* GdInO3 (P63cm): r2SCAN, by a search for non-collinear orders total magnetic moment allowing for noncollinear order 2.33 μB per formula unit
* Mn₂Ir (#63): r2SCAN, by a search for non-collinear orders total magnetic moment allowing for noncollinear order 0.00 μB per formula unit